Compound, System, Theory, Bond length from V to the ligand's O [Å], Bond length from V to oxo [Å], Bond length from V to hydroxide [Å]
[VO(O₂)(OH)₂]⁻(aq), "roughly square pyramidal, singlet, ligand bound by 2 O; ligand, in any protonation state: peroxide", B3LYP-D4/C-PCM with no outer waters, 1.858, 1.599, 1.825